Computed values

VCoNi2 (space group P4/mmm) was studied in r2SCAN, where its volume equals 10.7 Å³/atom.
Within r2SCAN, MgCe2Ni2 (space group P4/mbm) is found to have a volume of 20.2 Å³/atom.